First-principles data

According to ωB97M-V//r²SCAN+rVV10, the reaction MoH(C5H5)2* + H2 → MoH2(C5H5)2* + H* (with that H on an atom that held the fragment) on a-HfO2 (6.7 OH/nm²) bearing O-MoH(C5H5)2* formed by O-H* + Cp2MoH2 → O-MoH(C5H5)2* + H2 (cell footprint 1.19 nm²) (remark: not checked against measurements; a product has no bond to the surface, and might desorb; one patch of a glass that a learned potential made; other bonds change too) has a ΔE_rxn (separated reactants → adsorbed products) of -1.16 eV. At the transition-state theory on rev-vdW-DF2//r²SCAN+rVV10 level, bis(ethylcyclopentadienyl)ruthenium adsorbed on a full inhibitor layer of butyl(dimethylamino)dimethylsilane (bound by SiMe2(nBu)(NMe2) → SiC8H20N* + ½ H2; 1.9 per nm²) on bare Ru(0001) (1.57 nm² cell) (remark: not checked against measurements; with estimated vibrations) shows an Ea(molecular desorption, 250 °C) in the Arrhenius rate law of 0.54 eV, a 150 °C rate constant for desorption as the intact molecule, as log10(k/s⁻¹) of 11.7 and a 250 °C rate constant for desorption as the intact molecule, as log10(k/s⁻¹) of 13.0.